DFT results

orthorhombic copper germanium selenide by r2SCAN => enthalpy of formation -0.3 eV atom⁻¹ [measured: formation enthalpy = -173.9 kJ/mol, or -0.3004 eV/atom (298 K, EMF)]
HgK4AsP (space group R3m, No. 160) by PET-MAD-S 1.6 (machine-learned potential) => compression modulus 17 GPa
Ga4SeS5 (space group P1) by HSE06@PBE => theoretical bandgap 2.3 eV
Cd7ZnTe8 (space group P3m1, No. 156) by MACE-MPA-0 (machine-learned potential) => v_t (polycrystal) 1.524 km s⁻¹, Debye temperature derived from elastic moduli 154.4 K
SnGeSi (space group P3m1, No. 156), neutral germanium vacancy (next to 4 Si), 24-atom host supercell by r2SCAN => electronic DOS in a window of about ±0.4 eV centered on the Fermi energy 0.179 states/eV per atom
zirconium titanate(010) surface (space group Pc, No. 7), t_film = 9.8 Å by LDA => specific surface energy 1.2 J m-2
face-centered cubic gold, neutral gold self-interstitial, 27-atom supercell, referenced to the pure elements by MACE-MPA-0 (machine-learned potential) => defect formation enthalpy ΔH_f 4.8 eV
WNbSe2Te2 (space group P3m1, No. 156), chlorine dopant on a selenium site (next to 3 Nb), 1 in every 8 substituted by PBE+D3(BJ) => ΔE_sub -0.9 eV